{"formula": "scandium antimonide", "sg": "P6_3/mmc, hexagonal", "xc": "r²SCAN", "ρ [g/cc]": 4.410, "mean NN distance [Å]": 2.887, "a-axis length [Å]": 5.001, "c lattice constant [Å]": 5.796, "average Sc-site bond length (4 nearest neighbors) [Å]": 2.890}
{"formula": "NaPd2H", "sg": "Fd-3m, cubic", "xc": "r²SCAN", "ρ [g/cc]": 6.189, "mean NN distance [Å]": 2.123, "a-axis length [Å]": 7.981, "average Na-site bond length (20 nearest neighbors) [Å]": 3.368}
{"formula": "NiAg4", "sg": "I4/m, tetragonal", "xc": "r²SCAN", "ρ [g/cc]": 10.28, "mean NN distance [Å]": 2.783, "a-axis length [Å]": 6.316, "c lattice constant [Å]": 3.972, "average distance between Ag and its 12 nearest neighbours [Å]": 2.822}
{"formula": "ordered Cd0.4Zn0.6", "sg": "P-3m1, trigonal", "xc": "r²SCAN", "ρ [g/cc]": 7.306, "mean NN distance [Å]": 2.622, "a-axis length [Å]": 4.523, "c lattice constant [Å]": 5.400, "average Cd-site bond length (11 nearest neighbors) [Å]": 2.858}